At the SevenNet-0 (machine-learned potential) level, VNbAsP (Imm2, orthorhombic) shows a volume per atom of 16.2 Å3/atom.
At the PET-OMAD-S (machine-learned potential) level, PtTiSiGe (Pmn2_1, orthorhombic) shows a volume per atom of 15.7 Å3/atom.